First-principles data

Formula & Symmetry & System & Theory & Result \\
\hline
double perovskite NbScBa2O6 & - & - & r2SCAN+rVV10 & formation energy -3.50 eV/atom \\
simonite HgTlAs3S6 & - & - & r2SCAN+rVV10 & shear modulus 12 GPa; Young's modulus 30 GPa \\
BiDyBa2O6 & Fm-3m, cubic & - & r2SCAN & density 7.73 g/cm³; energy above competing phases 7 meV/atom \\
SnTi9O20 & C2/m, monoclinic & Ti-site Mo (MoTi) & r2SCAN, against HSE06's band edges & defect's donor level, below the conduction-band bottom 0.85 eV; defect's deepest level, from the nearer band edge 1.26 eV \\